Simulation summary

AlMg2Rh5Si2 (space group P4/mbm, No. 127) by DFT (r2SCAN) -> interband ε2 (0.5 eV) 38, interband ε2 (0.75 eV) 52, interband ε2 (1 eV) 40, interband ε2 (1.25 eV) 31, interband ε2 (1.5 eV) 21, interband ε2 (2 eV) 15
CTiW (space group P2_1/c, No. 14) by DFT (r2SCAN) -> interband ε2 (3 eV) 19, interband ε2 (5 eV) 14
AlCu4Si3Sr2 (space group P-4m2, No. 115) by DFT (r2SCAN) -> interband ε2 (3 eV) 9.9, interband ε2 (5 eV) 7.5
OScY2Zr (space group P4/mmm, No. 123) by DFT (r2SCAN) -> interband ε2 (0.5 eV) 36, interband ε2 (0.75 eV) 26, interband ε2 (1 eV) 26, interband ε2 (1.25 eV) 25, interband ε2 (1.5 eV) 23, interband ε2 (2 eV) 15
CaPdBi3 (space group Amm2) by r2SCAN+rVV10 -> interband ε2 (3 eV) 10, interband ε2 (5 eV) 6.1
orthorhombic PdSe2 by r2SCAN+rVV10 -> interband ε2 (0.5 eV) 0.01, interband ε2 (0.75 eV) 0.82, interband ε2 (1 eV) 3.2, interband ε2 (1.25 eV) 6.5, interband ε2 (1.5 eV) 12, interband ε2 (2 eV) 17
MgHfIrCu (space group F-43m) by DFT (r2SCAN) -> interband ε2 (3 eV) 14, interband ε2 (5 eV) 11
ordered Hf1.5Zr1.5In (space group Pmmm, No. 47) by DFT (r2SCAN) -> interband ε2 (0.5 eV) 59, interband ε2 (0.75 eV) 60, interband ε2 (1 eV) 56, interband ε2 (1.25 eV) 40, interband ε2 (1.5 eV) 30, interband ε2 (2 eV) 21